## LaHI2 (space group R3m)
optB88-vdW results
formation enthalpy: -1.64 eV per atom

## CaCu2Si2 (space group Fmmm)
DFT-PBEsol results
electronic density of states near the Fermi level (within about 0.4 eV): 0.314 states/eV per atom
G_VRH: 59.04 GPa
Young's modulus E in the Hill approximation: 148.6 GPa
maximum phonon frequency at Γ (simulation cell): 414.1 cm-1
VRH Poisson's ratio: 0.259
polycrystalline longitudinal sound velocity: 6.213 km s⁻¹

## vacancy-ordered double perovskite Rb2PtCl6 (space group Fm-3m)
GLLB-SC results
calculated lowest direct bandgap: 3.578 eV

## ScZr2Al (space group P4/mmm)
DFT-PBEsol results
second-order elastic constant C13: 71.03 GPa
second-order elastic constant C33: 121.3 GPa
second-order elastic constant C44: 57.97 GPa
VRH Poisson's ratio: 0.307
polycrystalline longitudinal sound velocity: 5.278 km s⁻¹
polycrystalline transverse sound velocity: 2.787 km s⁻¹

## ScZrSn (space group I4mm)
AM05 results
formation enthalpy: -0.44 eV per atom

## PbAl2HfSe6 (space group R-3)
hybrid DFT (HSE06) results
calculated E_gap: 2.02 eV

## A15 Zr3Sn (space group Pm-3n)
DFT-PBEsol results
remark: doubtful
total EPC strength λ: 1.096
electronic mean free path at T = 300 K: 1.266 nm

## CaBiN (space group Pmmn)
PET-OMAD-S (machine-learned potential) results
frequency of the lowest Γ-point optical mode (negative values denote imaginary frequencies): 46.00 cm-1

## Sr2Cu2Al (space group Immm)
HSE12s results
electronic density of states near the Fermi level (within about 0.2 eV): 0.466 states/eV per atom

## Ga4PN2Sb (space group P-4m2)
hybrid DFT (HSE06) results
electronic density of states near the Fermi level (within about 0.2 eV): 0.180 states/eV per atom

## HfCuGeSi (space group P4/nmm)
SevenNet-l3i5 (machine-learned potential) results
remark: without LO-TO splitting
highest-frequency Γ mode without LO–TO splitting: 318 cm-1

## SrCaSb (space group I4/mmm), pressurized to 8 GPa
DFT (r2SCAN) results
calculated E_gap: 0.00 eV